DFT results

Compound	Symmetry	Functional	Result
NbNi5	F-43m, no. 216	DFT-HSE06	Poisson's ratio (Hill average) 0.300
Ta2MoO6	C2/m	DFT-r2SCAN	density of states within about 0.4 eV of the Fermi level 0.402 states/eV per atom; spin polarisation near the Fermi level 6.03 %; largest spin moment on one atom 2.038 μB